Task: estimate the DFT-PBEsol result for hcp Zn in P63/mmc (+2.4% biaxial strain in the (0001) plane, other dimensions held).
Answer: ρλ along the c-axis 6.815 10⁻¹⁶ Ω m², strain energy E_s 11.54 meV/atom and mean biaxial stress (tension positive) 4.606 GPa

Q: What does DFT-r2SCAN give for cubic ReO₃ (ε_biax = -3% in the (111) plane)?
A: The ρλ along the c-axis is 12.19 10⁻¹⁶ Ω m², the strain energy E_s is 24.53 meV/atom and the mean biaxial stress (tension positive) is -10.09 GPa.

Q: What does DFT-PBEsol give for epsilon-TaN in P6̄2m, #189?
A: The ρλ along the c-axis is 36.55 10⁻¹⁶ Ω m².

Q: What does DFT-PBEsol give for sodium zinc antimonide (NaZnSb) in P4/nmm, #129 (ε_biax = +1% in the (001) plane)?
A: The ρλ along the c-axis is 293.2 10⁻¹⁶ Ω m², the strain energy E_s is 1.171 meV/atom and the mean biaxial stress (tension positive) is 0.691 GPa.

Q: What does DFT-PBEsol give for Sc₂PC₂ in I4/mmm, #139 (using the Sc₂BC₂ cell parameters)?
A: The ρλ along the c-axis is 7.764 10⁻¹⁶ Ω m².

Task: estimate the DFT-PBEsol result for the Cu-Pt compound CuPt in P6̄m2, #187.
Answer: ρλ along the c-axis 12.32 10⁻¹⁶ Ω m²

Task: estimate the DFT-PBEsol result for cadmium copper silicide (CdCuSi) in P6₃/mmc, #194.
Answer: ρλ along the c-axis 6.268 10⁻¹⁶ Ω m²

Q: What does DFT-PBEsol give for the Pt-In compound Pt₂In₃ in P3̄m1, #164?
A: The ρλ along the c-axis is 27.41 10⁻¹⁶ Ω m².

Task: estimate the DFT-PBEsol result for hafnium zirconium titanium nitride (HfZrTiN₃) in I4mm, #107.
Answer: ρλ along the c-axis 16.64 10⁻¹⁶ Ω m²

Task: estimate the DFT-r2SCAN result for vanadium tungsten carbide (VWC) in I4̄m2, #119.
Answer: ρλ along the c-axis 31.28 10⁻¹⁶ Ω m²

Q: What does DFT-PBEsol give for AlB2-type ZrB₂ in P6/mmm, #191?
A: The ρλ along the c-axis is 25.05 10⁻¹⁶ Ω m².

Q: What does DFT-PBEsol give for CoTe in P63/mmc?
A: The ρλ along the c-axis is 9.188 10⁻¹⁶ Ω m².

Task: estimate the DFT-r2SCAN result for lithium fluoride (Li₂F) in P3̄m1, #164 (using the Ag₂F cell parameters).
Answer: ρλ along the c-axis 387.4 10⁻¹⁶ Ω m²

Q: What does DFT-r2SCAN give for α-Ta₂C?
A: The ρλ along the c-axis is 19.72 10⁻¹⁶ Ω m².

Q: What does DFT-PBEsol give for calcium rhodium phosphide (CaRh₂P₂) in I4/mmm, #139?
A: The ρλ along the c-axis is 12.76 10⁻¹⁶ Ω m².

Task: estimate the DFT-PBEsol result for the Au-Sn compound Au₅Sn in R32, #155.
Answer: ρλ along the c-axis 15.41 10⁻¹⁶ Ω m²